| Crystal | Symmetry | Functional | Mean atomic volume [Å^3/atom] |
|---|---|---|---|
| Hf2CoMg | F-43m | BEEF-vdW | 18.3 |